First-principles data

PBE+D3(BJ) run on SSe5Sn3 (Cm), sheet, 1 layer (remark: doubtful) finished: average electron effective mass = 0.33 m_e
r2SCAN+D3(BJ) run on brucite MgH2O2 (P-3m1) finished: average electron effective mass = 0.45 m_e
r2SCAN+rVV10 run on rhombohedral MoS2, sheet, 1 layer finished: average electron effective mass = 0.47 m_e
DFT (PBE) run on AlGaNa2O12Si4 (C2) finished: average electron effective mass = 0.45 m_e
DFT (r2SCAN) run on zinc-blende AlP (F-43m) finished: average electron effective mass = 0.32 m_e
DFT-LDA run on BiS6Sb3 (Cm) finished: average electron effective mass = 0.25 m_e
DFT-LDA run on Al5As2GaSb4 (C2) (remark: doubtful) finished: average electron effective mass = 0.12 m_e
PBE+D3(BJ) run on SSeW (P3m1), sheet, 1 layer (remark: doubtful) finished: average electron effective mass = 0.64 m_e
DFT (PBEsol) run on MgSe2Zn (P3m1) finished: average electron effective mass = 0.13 m_e
PBE+D3(BJ) run on Hf3S4Se2 (Cm) (remark: doubtful) finished: average electron effective mass = 0.51 m_e
DFT-LDA run on CdSnI3Br (Cm), sheet, 1 layer finished: average electron effective mass = 0.39 m_e
DFT-LDA run on 1T-HfS2, sheet, 1 layer finished: average electron effective mass = 0.40 m_e
DFT (PBEsol) run on GeHfO4 (C2/m) finished: average electron effective mass = 0.48 m_e
revPBE+D3(BJ) run on Cd5HgS3Se3 (Pm) finished: average electron effective mass = 0.08 m_e
GLLB-SC run on CdPbSe2 (R-3m) finished: average electron effective mass = 0.21 m_e
DFT (PBE) run on AlGa2InO6 (Cm) finished: average electron effective mass = 0.23 m_e